Computed values

According to LAK on r2SCAN geometries, an O atom (bonded to 1 In and 2 Ga at 1.88 to 2.21 Å) in glassy InGaZnO4 (pristine, quenched model 2) (remark: such values missed their lab check; a learned potential made the glass) has a ¹⁷O NMR quadrupolar coupling parameter C_Q of 3.12 MHz.